| crystal | space group | system | theory | remark | isotropic average of the dilute-limit defect resistivity per at.% [μΩ cm per at.%] |
|---|---|---|---|---|---|
| YAl$_3$ | P6$_3$/mmc | aluminum vacancy defect (v$_{\mathrm{Al}}$) | LAK + defect scattering theory | not checked against measurements | 37.4 |